Computed values

orthorhombic In5As2PSO2 (Pmm2, orthorhombic) | DFT-r2SCAN | ΔHf: -0.7 eV atom⁻¹
tetragonal Sr2HgO3 (I4/mmm, tetragonal) | DFT-r2SCAN | harmonic average of the effective mass of holes over crystal directions: 0.745 m_0
tetragonal AgPbSeF (P4/nmm, tetragonal) | HISS | calculated band gap: 2.2 eV
rhombohedral Zr3Te4 (R-3m, rhombohedral) | vdW-DF-C09 | density of states N(E) averaged over approximately EF ± 0.2 eV: 0.751 states/eV per atom
orthorhombic GaAlIn2PAs3 (Pmm2, orthorhombic) | r2SCAN+D3(BJ) (remark: doubtful: it includes the strain energy of another functional's geometry) | ΔHf: -0.4 eV atom⁻¹
tetragonal CsRbOsO4 (I-4, tetragonal) | MACE-MPA-0 (machine-learned potential) | ΔHf: -1.5 eV atom⁻¹
Ca2InNi2 (Immm) | PET-OMat-S (machine-learned potential) | Hill-averaged shear modulus GH: 27.11 GPa | Young's modulus E in the Hill approximation: 70.44 GPa | Poisson's ratio (Voigt–Reuss–Hill average): 0.299 | speed of sound (longitudinal, polycrystalline): 4.391 km/s | S-wave velocity of the polycrystalline material: 2.350 km/s | Debye temperature ΘD from the average sound velocity: 282.6 K
tetragonal CaScRh2 (P4/mmm, tetragonal) | OFR2 | ΔHf: -0.6 eV atom⁻¹
tetragonal Ba2SeH2 (I4/mmm, tetragonal) | DFT-HSE06 | calculated min. direct gap: 3.009 eV
B2 TiCo, shear strain of +6.75% between the [001] and [110] directions | DFT-PBEsol | lowest zone-center optical phonon frequency (negative if imaginary): 222.2 cm⁻¹
orthorhombic Fr2CuAgTiS4 (C222, orthorhombic) | PET-MAD-S 1.6+D3(BJ) (machine-learned potential) | Hill-averaged shear modulus GH: 18.51 GPa | Young's modulus E in the Hill approximation: 46.15 GPa | Poisson's ratio (Voigt–Reuss–Hill average): 0.247 | speed of sound (longitudinal, polycrystalline): 3.190 km/s | S-wave velocity of the polycrystalline material: 1.850 km/s | Debye temperature ΘD from the average sound velocity: 203.6 K
trigonal Mg2Zn4Se5Te (P3, trigonal) | DFT-PBEsol | total (electronic + ionic) dielectric constant: 9
tetragonal BaSnN (P42/mmc, tetragonal) | DFT-HSE06 | calculated band gap: 0.0 eV
monoclinic La3YIn4S12 (Pm, monoclinic) | DFT-r2SCAN | total (electronic + ionic) dielectric constant: 23
orthorhombic ZrSe5 (Cmcm, orthorhombic) | DFT (LDA) (remark: doubtful) | lowest zone-center optical phonon frequency (negative if imaginary): 15.33 cm⁻¹
tetragonal ordered MgZr0.5Ti0.5 (P4mm, tetragonal) | DFT-r2SCAN | resistivity ρ at 300 K: 25 μΩ cm